First-principles data

Task: estimate the r²SCAN+rVV10 result for ordered SnS0.6Se1.4 [P3m1].
Answer: calculated band gap 0.95 eV

Task: estimate the GGA-PBE result for NbNiGe2Si2 [F222].
Answer: formation energy -0.03 eV/atom

Task: estimate the GGA-PBE result for ordered Hf0.25Zr0.75O2 [P-4m2] (-4.5% biaxial strain in the (001) plane, other dimensions held).
Answer: hole mass (harmonic mean over directions) 1.078 m_e, energy relative to the unstrained cell 91.48 meV/atom and mean in-plane stress, positive in tension -30.76 GPa

Q: What does LDA give for AgZn [P4/mmm]?
A: The density of states within about 0.2 eV of the Fermi level is 0.234 states/eV per atom, the mean Fermi velocity is 14.70 10⁵ m/s, the shear modulus (Hill average) is 24.38 GPa, the Young's modulus (Hill average) is 68.92 GPa, the elastic constant C11 is 134.7 GPa and the elastic constant C12 is 132.9 GPa.

Q: What does GGA-PBE give for CuScSn2O6 [R3]?
A: The density is 5.856 g/cm³, the mean distance to the nearest neighbour is 2.061 Å, the lattice constant a is 5.411 Å, the lattice constant c is 14.83 Å and the mean distance from the Sc site to its 6 nearest neighbours is 2.171 Å.

Q: What does LDA give for In4NSb3 [Amm2]?
A: The volume is 28.0 Å³/atom.

Q: What does HSE06+D3(BJ) give for Sb2AlAs3 [P3m1]?
A: The calculated smallest direct gap is 0.293 eV.

Task: estimate the HSE06@PBE result for Sb2Se3 [Pnma] (-3% uniaxial strain along [001]).
Answer: calculated smallest direct gap 1.173 eV
When unstrained Sb2Se3 (Pnma) is measured, the smallest direct gap is 1.22 eV.

Task: estimate the LDA result for SrPbHf2O6 [P4/mmm].
Answer: volume 13.3 Å³/atom

Q: What does GGA-PBEsol give for Al3NO3 [R-3m]?
A: The electron effective mass is 0.36 m_e.

Q: What does MACE-MPA-0 (machine-learned potential) give for AuCd3 [Pm-3m] (+1.6% biaxial strain in the (001) plane, other dimensions held)?
A: The energy relative to the unstrained cell is 4.208 meV/atom and the mean in-plane stress, positive in tension is 1.955 GPa.

Q: What does rev-vdW-DF2 give for SnMoO5 [P2_1/m] (-0.8% biaxial strain in the (001) plane)?
A: The lattice constant a is 6.481 Å, the lattice constant b is 3.850 Å, the lattice constant c is 7.048 Å, the density is 5.566 g/cm³, the mean distance to the nearest neighbour is 1.874 Å and the shortest distance from Mo to its first shell of neighbours is 1.689 Å.